C (space group Fd-3m), yttrium at a substitutional site (YC), net spin 0 μB at charge +1 and 1 μB at charge 0 / r²SCAN (remark: the spin is unsure; may be a broken-symmetry spin state; this method missed its lab check) / (0/+) CTL above the VBM: 0.72 eV / (0/+) CTL below the CBM: 3.64 eV
a-In-Ga-O (cation ratio In:Ga = 1:5), O atom (neighbours Ga at 1.86 Å (which has 4 O), Ga at 1.90 Å (4 O), Ga at 1.92 Å (4 O); 3.82 Å from the defect) at an O vacancy (charge +2; the missing O was bonded to 1 In and 2 Ga; nearest metals In at 1.9 Å, Ga at 2.0 Å, Ga at 2.6 Å, Ga at 2.7 Å and In at 3.3 Å), 1 eV broadening, energy scale calibrated to ZnO's measured peak / r2SCAN with a full core hole (remark: such values missed their lab check; a learned potential made the glass; includes a lasting rearrangement of the glass) / O K-edge absorption onset at a cross section of 0.25 Mb: 533.41 eV / O K-edge XAS centroid (528–548 eV): 538.64 eV / location of the 1st of 2 maxima in the O K-edge absorption cross-section: 535.7 eV / O K-edge XAS peak position (peak 2 of 2): 539.1 eV
interstitial H in a non-crystalline In-Sn-Zn mixed oxide (In:Sn:Zn = 3:1:2 by moles of metal), 145-atom sample no. 5 / HSE (remark: a learned potential made the glass; the activation energy is too high, to judge by measurements on In-Ga-Zn oxides) / effective long-range hopping barrier with the deepest site as energy zero, charge +1: 1.26 eV
HfSiO4 (space group I4_1/amd), lanthanum–hydrogen complex (La_Hf–H_i), charge -1, spin 1/2, about C1 symmetry, nucleus: O with 1 Si at 1.64 Å and 2 Hf at 2.12 to 2.27 Å, 2.09 Å from the atom with the most spin / r2SCAN on HSE06 geometries (remark: this charge is never the stable one; in a test radical the isotropic part was over 25% off the all-electron value) / isotropic ¹⁷O HFCC: -31.2 MHz / axial component of the ¹⁷O hyperfine tensor, (A∥ − A_iso)/2: -10.9 MHz
amorphous Ga2O3, Ga atom (neighbours O at 1.89 and 1.92 Å; H at 1.58 Å; nearest metal Ga at 3.03 Å; 1.2 Å from the defect) with the most spin in its sphere at an O vacancy with one H 2.1 Å away (charge 0; as H on metal; the missing O was bonded to 2 Ga; the metals nearest to the vacant site are Ga at 1.2 Å, Ga at 2.2 Å, Ga at 3.2 Å, Ga at 3.5 Å and Ga at 3.5 Å) / LAK on r2SCAN geometries (remark: not checked against measurements; a learned potential made the glass; the isotropic part lacks core polarization; this form is never the stable one in HSE06) / ⁶⁹Ga isotropic hyperfine coupling constant: 1568 MHz / principal value of A(⁶⁹Ga) with the smallest magnitude: 1462 MHz / ⁶⁹Ga hyperfine principal value (intermediate in magnitude): 1470 MHz / gallium-69 principal hyperfine parameter A of largest magnitude: 1770 MHz
bare 2×2 adatom–rest-atom reconstructed (111) face of Si, C atom (in C3H9Si; bonded to 3 H and Si; one of 3 alike) of reacted SiMe3Cl (split into C3H9Si (on Si) and Cl (on Si)), coverage 0.65 per nm² / HSE06 ΔSCF on r2SCAN+rVV10 geometries (remark: not checked against measurements; the real surface's full reconstruction is left out; other products may be lower) / C 1s core-level shift with respect to C bound to 3 H and Si in gaseous trimethylchlorosilane: -1.54 eV
the reaction SiH3CH3* → SiH2CH3* + H* on Co/Si-terminated CoSi(100) precovered with 6.8 CH3 per nm², 1.17 nm² cell / harmonic transition-state theory on rev-vdW-DF2 (remark: this method missed its lab check on clean surfaces' barriers; the layer rearranges into a higher form than its reference, and a lower one may exist) / base-10 logarithm of the forward reaction rate constant in s⁻¹ at 200 °C: 12.4 / base-10 logarithm of the forward reaction rate constant in s⁻¹ at 300 °C: 12.7 / base-10 logarithm of the forward reaction rate constant in s⁻¹ at 400 °C: 12.9 / log10 of the reverse rate constant in s⁻¹ at 300 °C, per site at unit coverages: 10.1
wurtzite GaN, phosphorus–gallium complex (P_N–Ga_i), net spin 0 μB at charge +3 and 1 μB at charge +2, in a metastable form at charge +2 / r²SCAN (remark: one charge is never the lowest (negative U); this method missed its lab check) / (2+/3+) CTL above the VBM: 1.60 eV / (2+/3+) CTL below the CBM: 0.77 eV
a-Ga-Zn-O (cation ratio Ga:Zn = 1:5), O atom (bonded to 1 Ga and 3 Zn; to 1 Ga and 2 Zn without the defect; 3.87 Å from the defect) at an O vacancy holding one H (charge +1; as H on metal; the missing O was bonded to 1 Ga and 3 Zn; nearest metals Ga at 1.8 Å, Zn at 2.1 Å, Zn at 2.6 Å, Zn at 2.8 Å and Ga at 3.2 Å) / LAK on r2SCAN geometries (remark: such values missed their lab check; a learned potential made the glass) / oxygen-17 quadrupolar coupling C_Q: 4.11 MHz
R-3c α-Ga2O3 with 1.04% F_O (F concentration 6.5×10²⁰ cm⁻³), periodic array of neutral dopants, at the undoped r2SCAN lattice, no spin-orbit coupling / LAK on r2SCAN geometries (remark: not checked against measurements) / ratio of free-electron concentration to dopant concentration: 1
protonolysis reaction WClF5(g) + HCl(g) → WCl2F4(g) + HF(g) / r2SCAN-D4//ωB97X-D3(BJ) (remark: the same calculation in ωB97M-V missed its lab check on transition metals' reaction enthalpies) / heat of reaction ΔH at 298 K: 35.5 kJ mol⁻¹
a-HfO2/1L-WSe2 heterostructure, O atom (bonded to 2 Hf at 1.97 to 1.98 Å with an angle of 106°; 3.4 Å from the defect's centre; 1.9 Å into the amorphous HfO2 from the interface) at an O vacancy with added F (charge +1; 0.5 Å into the amorphous HfO2 from the interface) in a stack / PBEsol ΔSCF on HSE06+D3(BJ) geometries (remark: atoms' shifts narrowly missed their lab check; one small model of the interface; includes a wider rearrangement of the stack; atoms move off their sites) / O 1s CLS vs. the same atom with the defect absent: -0.79 eV / O 1s core-level shift in the initial-state approximation, with respect to the same atom in the absence of the defect: -0.68 eV / core-hole screening contribution to the O 1s shift with respect to the same atom in the absence of the defect: -0.11 eV
alpha-Al2O3 (space group R-3c), Zn on Al's site next to Zn on Al's site, charge +1, spin 3/2, about C1 symmetry, nucleus: O with 2 Al at 1.87 to 1.95 Å and 2 Zn at 1.99 to 2.05 Å, with the most spin / r2SCAN on HSE06 geometries (remark: the ground state is unsure) / ¹⁷O quadrupole coupling constant: -7.04 MHz / integrated spin magnetization in the atom's Voronoi volume: 0.366 electrons
protolytic cleavage of a ligand from TaF5 by CH3C(O)OH yielding Ta(CH3C(O)O)F4 and HF in the gas phase / r2SCAN-D4//ωB97X-D3(BJ) (remark: the same calculation in ωB97M-V missed its lab check on transition metals' reaction enthalpies) / heat of reaction ΔH at 298 K: -11.5 kJ mol⁻¹
Co2Si (space group Pnma), random distribution of interstitial oxygen, 6.2 per 100 lattice sites, begun with parallel moments / GGA-PBEsol / typical O–O NN distance: 4.14 Å / typical distance d(O–Si) to the closest Si atom: 1.80 Å / typical distance d(O–Co) to the closest Co atom: 2.00 Å / typical Si–Si NN distance: 2.98 Å / typical distance d(Si–Co) to the closest Co atom: 2.26 Å / typical Co–Co NN distance: 2.47 Å
protonolysis reaction RuF5(g) + CH3OH(g) → Ru(CH3O)F4(g) + HF(g) / PW6B95-D3(BJ)//ωB97X-D3(BJ) (remark: the same calculation in ωB97M-V missed its lab check on transition metals' reaction enthalpies) / heat of reaction ΔH at 298 K: -75.5 kJ mol⁻¹